Computed values

compound & space group & case & functional & remark & ΔE relative to the Cm ordered structure (44% unlike pairs) [meV per atom] \\
\hline
triclinic Ba$_4$Hg$_2$AsP$_3$ & P1 & P1 chemical order, 44% hetero-pairs & r2SCAN0 & doubtful: it includes the strain energy of another functional's geometry & 3.075 \\